MeSH adsorbed on amorphous SiO2 with 4.1 OH per nm², adsorbed as the whole molecule, 0.69 per square nanometre | ωB97M-V//r2SCAN+rVV10 (remark: the same calculation in r2SCAN+rVV10 missed its lab check; one small patch, and a learned potential made the glass; the surface is metastable, as it has a lower form) | adsorption energy (negative if bound) -0.63 eV
NbCl5 adsorbed on Si(100)-(2×1), with one Cl on each dimer atom, coverage 0.85 per nm², intact | ωB97M-V//r2SCAN+rVV10 (remark: not checked against measurements) | adsorption energy (negative if bound) -0.46 eV